Computed values

Q: What does DFT-PBE give for Ga3PSb2 (010) (space group Imm2) (12.5 Å film) (remark: doubtful: it includes the strain energy of another functional's geometry)?
A: The surface energy is 0.46 J/m².

Q: What does rev-vdW-DF2 give for an antimony substitutional on platinum in PtSeTe (space group P3m1) (1 in 9) (remark: doubtful)?
A: The near-Fermi-level density of states (DOS, window half-width ≈ 0.4 eV) is 0.358 states/eV per atom.